formula  case  functional  slab deformation energy [eV]  deformation energy of the adsorbate [eV]  adsorbate-surface interaction energy E_int at the adsorbed geometry [eV]  change in nonlocal dispersion energy on adsorption [eV]
EtSH adsorbed on hydroxylated monoclinic HfO2(-111), with 2.3 terminal OH and 2.3 bridging OH per nm²  undissociated, 0.76 molecules/nm²  r²SCAN+rVV10  0.17  0.04  -1.33  -0.34